crystal; space group; case; experiment; method; remark; enthalpy of formation [eV atom⁻¹]
SrIrIn4 intermetallic; Pmma; -; -; vdW-DF2; -; -0.29
zirconium titanium vanadium nitride (ZrTiVN4); Cmc21; -; -; HSE06 hybrid DFT; -; -1.41
Y3Ru2Zn intermetallic; P4/mmm; -; -; HSE06 hybrid DFT; doubtful: it includes the strain energy of another functional's geometry; -0.46
titanium nickel germanide (TiNiGe); Pnma; -; -; DFT (PBEsol); -; -0.75
Ta3Mo2Fe intermetallic; P4/mmm; -; -; DFT-LDA; doubtful: it includes the strain energy of another functional's geometry; -0.15
Mn2AsSb; P-6m2; -; -; MACE-MPA-0 (machine-learned potential); -; -0.16
Mg2ScPd2 intermetallic; P-3m1; -; -; HSE06 hybrid DFT; doubtful: it includes the strain energy of another functional's geometry; -0.73
CoNi2Zn intermetallic; P4/mmm; -; -; r2SCAN meta-GGA; -; -0.10
ordered Cd0.25Hg0.75Te; Amm2; -; -; WC; doubtful: it includes the strain energy of another functional's geometry; -0.14
MgAg2GeS4; I-4; -; -; r2SCAN meta-GGA; -; -0.67
tin platinum sulfide (SnPt3S8); P2/m; isolated sheet, number of layers: 1; -; rVV10; -; -0.39
cadmium nickel oxide (CdNi3O4); Pm-3n; -; -; DFT (PBEsol); -; -0.90
ordered InAs0.5Sb0.5; Pmc21; -; -; DFT (PBEsol); -; -0.11
Mg3PtPd intermetallic; Cmcm; -; -; r2SCAN+SOC; doubtful: it includes the strain energy of another functional's geometry; -0.67
terbium platinum phosphide (TbPtP); P-6m2; -; -; DFT (PBEsol); -; -1.39
lead oxide (PbO2); C2/m; -; PbO2 (P42/mnm): formation enthalpy = -276.65 kJ/mol, or -0.95576 eV/atom (298 K); r2SCAN+rVV10; -; -0.98
BeAg2SnTe4; I-42m; -; -; DFT (PBEsol); -; -0.11
Sc6N5; C2/m; -; -; HSE06 hybrid DFT; doubtful: it includes the strain energy of another functional's geometry; -1.93
gold indium antimonide (AuInSb); P3m1; -; -; HSE06 hybrid DFT; doubtful: it includes the strain energy of another functional's geometry; -0.04
yttrium scandium copper oxide (YScCu2O4); P-3m1; -; -; HSE06 hybrid DFT; -; -2.51
Cs2K4IBr5; Cmmm; -; -; MS-PBEl; doubtful: it includes the strain energy of another functional's geometry; -1.77
Hf2NbCN2; I4mm; -; -; optB86b-vdW; doubtful: it includes the strain energy of another functional's geometry; -1.45
rubidium cadmium fluoride (Rb2CdF4); I4/mmm; -; -; PBEsol+D3; -; -2.69
MgMoSe4; P2/c; -; -; PET-OMAD-S (machine-learned potential); -; -0.46